Computed values

We ran r²SCAN on Ca3GaAl3 (C2/m, monoclinic) (remark: metallic, and in good metals electrons carry most of the heat) and found that its bulk over shear modulus is 1.65, its longitudinal sound speed is 5.64 km/s, its transverse sound speed is 3.26 km/s, its mean sound speed is 3.62 km/s, its Debye temperature is 367 K and its minimum lattice thermal conductivity is 0.78 W/(m K). When Mn4InAlC2 (P-6m2) is calculated with r²SCAN (remark: metallic, and in good metals electrons carry most of the heat), the bulk over shear modulus is 1.71, the longitudinal sound speed is 6.24 km/s, the transverse sound speed is 3.58 km/s, the mean sound speed is 3.97 km/s, the Debye temperature is 515 K and the minimum lattice thermal conductivity is 1.4 W/(m K). When BiAs3Se6 (P2_1/m, monoclinic) is calculated with r2SCAN+rVV10, the bulk over shear modulus is 2.41, the longitudinal sound speed is 2.79 km/s, the transverse sound speed is 1.44 km/s, the mean sound speed is 1.61 km/s, the Debye temperature is 163 K and the minimum lattice thermal conductivity is 0.36 W/(m K). When La3Ni6Zn5 (Immm, orthorhombic) is calculated with r²SCAN (remark: metallic, and in good metals electrons carry most of the heat), the bulk over shear modulus is 3.62, the longitudinal sound speed is 4.03 km/s, the transverse sound speed is 1.81 km/s, the mean sound speed is 2.05 km/s, the Debye temperature is 238 K and the minimum lattice thermal conductivity is 0.65 W/(m K). We ran r²SCAN on Ba2LaVO6 (Fm-3m, cubic) and found that its bulk over shear modulus is 2.68, its longitudinal sound speed is 5.80 km/s, its transverse sound speed is 2.90 km/s, its mean sound speed is 3.25 km/s, its Debye temperature is 390 K and its minimum lattice thermal conductivity is 1.1 W/(m K). When cubic CaSiO3 perovskite is calculated with r²SCAN, the bulk over shear modulus is 1.43, the longitudinal sound speed is 10.6 km/s, the transverse sound speed is 6.35 km/s, the mean sound speed is 7.02 km/s, the Debye temperature is 1002 K and the minimum lattice thermal conductivity is 3.0 W/(m K). In experiments on CaSiO3 (wollastonite, P-1), the longitudinal speed of sound is 7.48 km/s, the transverse speed of sound is 4.26 km/s and the Debye temperature is 594 K (from elastic constants). We ran r2SCAN+rVV10 on Ac2SiBr2 (P-3m1, trigonal) and found that its bulk over shear modulus is 1.67, its longitudinal sound speed is 2.82 km/s, its transverse sound speed is 1.63 km/s, its mean sound speed is 1.81 km/s, its Debye temperature is 163 K and its minimum lattice thermal conductivity is 0.31 W/(m K). We ran r²SCAN on KAlAs2O7 (P-1, triclinic) and found that its bulk over shear modulus is 1.32, its longitudinal sound speed is 5.63 km/s, its transverse sound speed is 3.46 km/s, its mean sound speed is 3.81 km/s, its Debye temperature is 478 K and its minimum lattice thermal conductivity is 1.2 W/(m K). When Ba5CaAu4 (C2/m, monoclinic) is calculated with r²SCAN (remark: metallic, and in good metals electrons carry most of the heat), the bulk over shear modulus is 2.24, the longitudinal sound speed is 2.28 km/s, the transverse sound speed is 1.20 km/s, the mean sound speed is 1.35 km/s, the Debye temperature is 116 K and the minimum lattice thermal conductivity is 0.22 W/(m K). When TiNiRhAu (Pmmm) is calculated with r²SCAN (remark: metallic, and in good metals electrons carry most of the heat), the bulk over shear modulus is 2.07, the longitudinal sound speed is 5.39 km/s, the transverse sound speed is 2.92 km/s, the mean sound speed is 3.26 km/s, the Debye temperature is 403 K and the minimum lattice thermal conductivity is 1.1 W/(m K). When Pd6SbTe2 (I4mm, tetragonal) is calculated with r²SCAN (remark: metallic, and in good metals electrons carry most of the heat), the bulk over shear modulus is 3.96, the longitudinal sound speed is 3.71 km/s, the transverse sound speed is 1.61 km/s, the mean sound speed is 1.82 km/s, the Debye temperature is 203 K and the minimum lattice thermal conductivity is 0.54 W/(m K). We ran r²SCAN on MgZrPdAu (F-43m, cubic) (remark: metallic, and in good metals electrons carry most of the heat) and found that its bulk over shear modulus is 4.14, its longitudinal sound speed is 4.22 km/s, its transverse sound speed is 1.80 km/s, its mean sound speed is 2.04 km/s, its Debye temperature is 231 K and its minimum lattice thermal conductivity is 0.63 W/(m K).